Simulation summary

When HfCuSn intermetallic (#187) is calculated with DFT-HSE06, the bulk modulus is 119 GPa.
When Sc3S (Cmcm) is calculated with DFT-PBEsol, the bulk modulus is 78 GPa.
When Ti2ZnGe (P4/mmm) is calculated with DFT-HSE06, the bulk modulus is 132 GPa.
We ran DFT-PBEsol on SnHfSi2O7 (#5) and found that its bulk modulus is 123 GPa.
We ran PET-OMAD-S (machine-learned potential) on GaBNP (#26) and found that its bulk modulus is 162 GPa.
When MgNi2Al intermetallic (#123) is calculated with MACE-MPA-0 (machine-learned potential), the bulk modulus is 112 GPa.
We ran DFT-PBEsol on Fe4Ni5 intermetallic (#139) and found that its bulk modulus is 211 GPa.
When Rb4HI3 (#65) is calculated with DFT-PBEsol, the bulk modulus is 11 GPa.
When ordered AlP0.4Sb0.6 (#119) is calculated with PET-OMat-S+D3(BJ) (machine-learned potential), the bulk modulus is 65 GPa.
We ran DFT-PBEsol on Sc2Co4BCSi2 (#38) and found that its bulk modulus is 205 GPa.
When CdY4Zn2Al intermetallic (#166) is calculated with DFT-PBEsol, the bulk modulus is 66 GPa.
When the zinc tantalum nitride ZnTaN2 (#123) is calculated with DFT-PBEsol, the bulk modulus is 289 GPa.
When TiMnIr8 intermetallic (#83) is calculated with PET-OMat-S (machine-learned potential), the bulk modulus is 263 GPa.
We ran optB86b-vdW on IrRhZnGa intermetallic (#216) and found that its bulk modulus is 217 GPa.
We ran SevenNet-0 (machine-learned potential) on the barium hafnium lead oxide Ba3Hf2PbO9 (#164) and found that its bulk modulus is 135 GPa.
We ran DFT-PBEsol on Ag2In2Zr2TeSe5 (Pm) and found that its bulk modulus is 35 GPa.
When HfMo5 intermetallic (#123) is calculated with DFT-PBEsol, the bulk modulus is 239 GPa.
We ran DFT-PBEsol on ordered Rb0.5K0.5LiSe (#99) and found that its bulk modulus is 25 GPa.
When Ta4Pd3Pt3 (Cmmm) is calculated with DFT-HSE06, the bulk modulus is 227 GPa.
We ran DFT-PBEsol on the mercury beryllium zinc telluride HgBeZnTe3 (#156) and found that its bulk modulus is 49 GPa.
When Ba4Sr2Te5S (#8) is calculated with PET-OMat-S (machine-learned potential), the bulk modulus is 31 GPa.
When the gold arsenide Au2As (#225) is calculated with DFT-r2SCAN, the bulk modulus is 105 GPa.
When the magnesium silver tin sulfide MgAg2SnS4 (#111) is calculated with rVV10, the bulk modulus is 54 GPa.
When BeHg2Te3 (P3m1) is calculated with PET-MAD-S 1.6 (machine-learned potential), the bulk modulus is 43 GPa.
When Zn4S2SeTe (Amm2) is calculated with DFT-PBEsol, the bulk modulus is 66 GPa.
When ZrCuSn intermetallic (#186) is calculated with PET-OMat-S (machine-learned potential), the bulk modulus is 102 GPa.
We ran DFT-PBEsol on ZrPdSi (F-43m) and found that its bulk modulus is 153 GPa.
When Mn2CoPt9 intermetallic (#164) is calculated with DFT-r2SCAN (remark: not the ground state), the bulk modulus is 232 GPa.
We ran DFT-PBEsol on the zinc gallium tin nitride ZnGa2SnN4 (#25) and found that its bulk modulus is 162 GPa.
We ran DFT-PBEsol on the nickel scandium germanide Ni2ScGe2 (#139) and found that its bulk modulus is 136 GPa.
When ordered Ga0.75Al0.25P0.5Sb0.5 (#35) is calculated with DFT-PBEsol, the bulk modulus is 65 GPa.
We ran PET-OMat-S (machine-learned potential) on La2Cr2O3Te2 (#139) (remark: not the ground state) and found that its bulk modulus is 69 GPa.